Calculated properties

We ran DFT (PBEsol) on Ni4In3Sn3 (P2/c, #13) and found that its heat of formation is -0.17 eV per atom. We ran r2SCAN+D3(BJ) on Mo2SSe3 (Pmm2) and found that its heat of formation is -0.82 eV per atom. When MnNi6Cu (P4/mmm, #123) is calculated with vdW-DF-cx (remark: doubtful: it includes the strain energy of another functional's geometry), the heat of formation is -0.01 eV per atom. We ran PET-OMAD-S (machine-learned potential) on Zn2Pb2SbPAs2 (P1, #1) and found that its heat of formation is 0.07 eV per atom.